DFT results

Within HSE, brownmillerite Ca2Al2O5 is found to have a theoretical least direct gap of 5.30 eV. Within r2SCAN+U+rVV10, Bi2Ni2O5 (P2_1/c, no. 14) is found to have a largest atomic moment of 1.64 μB, a magnetisation of 0.00 T and a lead of parallel spins over the best other order of -56 meV per magnetic atom. SrTiNb2N5 (Amm2, no. 38) was studied in r²SCAN, where its density equals 5.51 g/cm³, its cohesive energy equals 6.10 eV/atom and its states at Fermi level equals 0.289 per eV per atom. FeScAlVN4 (Cm, no. 8) was studied in r²SCAN, where its net magnetic moment equals 0.00 μB per atom. KFeSe2 (Cmc2_1, no. 36) was studied in r²SCAN, where its formation energy equals -0.80 eV per atom. Ir3BSb (I4/mmm) was studied in r2SCAN+rVV10, where its net magnetic moment equals 0.00 μB per atom. CoNiPd2 (Fm-3m, no. 225) was studied in r²SCAN, where its shear modulus equals 39 GPa and its Young's modulus equals 109 GPa. MgRu (C222_1, no. 20) was studied in r²SCAN, where its density equals 6.54 g/cm³, its energy above competing phases equals 67 meV/atom, its cohesive energy equals 4.05 eV/atom and its states at Fermi level equals 0.53 per eV per atom. Pr2Mn4GeSiC2 (Amm2, no. 38) was studied in r²SCAN (remark: 4f levels left out), where its theoretical band gap equals 0.00 eV. MoCuSi2 (P4/nmm) was studied in r²SCAN, where its theoretical band gap equals 0.00 eV. Mg2SiO4 (Fd-3m, no. 227) was studied in HSEsol, where its net magnetic moment equals 0.00 μB per atom. Bi2SiSe5 (P21/c) was studied in r2SCAN+rVV10, where its density equals 5.92 g/cm³, its energy above competing phases equals 10 meV/atom and its cohesive energy equals 3.38 eV/atom.